- Sn$_6$Ga$_7$ (space group R$\bar{3}$m): r2SCAN meta-GGA n(Sn 5p) per atom summed over filled states 2.2, band center ε_5p − E$_F$ of occupied Sn states -3.21 eV